First-principles data

formula  space group  case  functional  remark  result  observed
CoNiCu(100) slab  Imm2  slab thickness = 3.7 Å  PET-OMat-S (machine-learned potential)  -  surface energy 2.2 J/m²  -
GeSiC  C2/m  Ga(Si) defect, 8.33% Ga-doped  GFN1-xTB (tight binding)  -  density of states within about 0.4 eV of the Fermi level 0.126 states/eV per atom  -
TiSi(010) slab  Cmmm  slab thickness = 12.4 Å  PW91  -  work function 3.6 eV  -
CrF3  R-3c  neutral Cr(i) defect, supercell size: 32 atoms, chemical potential limit: Cr-rich  SCAN  doubtful: it includes the strain energy of another functional's geometry  formation energy 3.0 eV  -
Si2GeN4  P21/m  neutral Va(Si) defect (site 2 of 2), cell size N_atoms = 42  PBE+D3(BJ)  -  net spin moment of the cell 3.991 μB; largest spin moment on one atom 0.717 μB  -
ScCuSi  -  (10-10) film, about 11 Å thick (on the ordered crystal's own axes), with Mg for the outermost Sc  PBEsol  -  work function 4.0 eV  -
CoAg(11-20) slab  P-6m2  slab thickness = 6.7 Å  PBEsol  -  work function 4.4 eV  -
YNbO4(001) slab  P2/c  slab thickness = 7.9 Å  HSE06@PBE  -  calculated band gap 5.6 eV  bulk YNbO4 (C2/c): optical gap = 4.4 eV (luminescence excitation spectrum)
KNa4Cl5  C2/m  Cd substituting for Na (site 1 of 2), 1 in 12  r2SCAN  -  lattice constant a 7.048 Å; lattice constant b 4.070 Å; lattice constant c 16.89 Å; mean distance from the doped site to its 6 nearest neighbours 2.964 Å; change in volume per atom 1.927 %  -
ε-Ag3Sn(100) slab  -  slab thickness = 12.2 Å  PBE  -  density of states within about 0.2 eV of the Fermi level 0.281 states/eV per atom  -
Ge2Sb2S5  Cm  -  PET-OMat-S (machine-learned potential)  -  volume 24 Å³ per atom  -
face-centered cubic Pd(001) slab  -  slab thickness = 5.9 Å  r2SCAN  -  work function 5.1 eV  Pd (Fm-3m): work function = 4.99 eV (Richardson value, thermionic emission)
Cd2SnO4  Pbam  (010) surface, 5.0 Å film  PBE  -  electron affinity 4.7 eV  -
Cu2WS2Se2  Cmm2  two-dimensional crystal, layer count 2  PBE+D3(BJ)  -  mean distance to the nearest neighbour 2.298 Å; height between the outermost atoms 7.992 Å; mean spacing of the layers 5.250 Å  -
TaSnS4  P2/m  two-dimensional crystal, thickness 1 layer  rev-vdW-DF2  -  work function 6.0 eV  -
HfZrAu4(100) slab  C2/m  slab thickness = 8.7 Å  PBEsol  -  density of states within about 0.2 eV of the Fermi level 0.733 states/eV per atom  -
HfPtS4  P2/m  two-dimensional crystal, layer count 2  r2SCAN+rVV10  doubtful: the cells may differ in a second way, such as a distortion that only some of them made, so their differences needn't come from the stated change  calculated band gap 1.2 eV  -
Ni2GaSb(100) slab  Pmn21  slab thickness = 7.3 Å  PBE  -  calculated band gap 0.0 eV  -
GeSi3O8  Pmmm  -  PBE  -  lattice constant a 2.742 Å; lattice constant b 6.057 Å; lattice constant c 6.088 Å; density 4.678 g/cm³; mean distance to the nearest neighbour 1.796 Å; mean distance from Ge to its 6 nearest neighbours 1.870 Å  -
ZnHgTe2(11-20) slab  R3m  slab thickness = 6.8 Å  r2SCAN+rVV10  -  surface energy 0.3 J/m²  -
InGaAlAs3(010) slab  Imm2  slab thickness = 6.2 Å  PBEsol  -  electron affinity 4.9 eV  -
WMoN2  P3m1  (11-20) surface, 5.8 Å film  PBE  doubtful: it includes the strain energy of another functional's geometry  surface energy 1.3 J/m²  -
Al2NP  R-3m  -  PBEsol  -  elastic Debye temperature 554.2 K  -
Pt2GeSi  Pmn21  (100) surface, 3.6 Å film  PBEsol  -  density of states within about 0.2 eV of the Fermi level 0.497 states/eV per atom  -
chalcopyrite AgGaS2  I-42d  (110) surface, 6.0 Å film  HSE06@PBE  -  calculated smallest direct gap 2.719 eV  bulk AgGaS2 (chalcopyrite, I-42d): band gap = 2.75 eV
CoNiSi2(010) slab  Pmc21  slab thickness = 11.5 Å  PET-OMat-S (machine-learned potential)  -  surface energy 2.9 J/m²  -
CoPt3Ge2Si2  Pm  neutral Pt(Co) defect, cell size N_atoms = 32  r2SCAN  -  density of states within about 0.4 eV of the Fermi level 0.247 states/eV per atom  -
InAl3O6  R3  -  r2SCAN  doubtful: it includes the strain energy of another functional's geometry  formation energy -2.9 eV per atom  -
Mg12CdAgIn2  I4/mmm  -  PBE  -  formation energy -0.1 eV per atom  -
PtCuAl3  P3m1  neutral Cu(Al) defect (next to 3 Cu and 3 Pt), cell size N_atoms = 30  PBE  -  density of states within about 0.4 eV of the Fermi level 0.216 states/eV per atom  -
HfZrTi2O8  Pm  neutral Va(O) defect (site 8 of 8), cell size N_atoms = 24  PBEsol  -  calculated widest gap near the Fermi level 3.012 eV; calculated gap between filled and empty levels 0.123 eV  -
InAlS3  R32  -  PBE+D2  -  hole mass (harmonic mean over directions) 0.668 m_e  -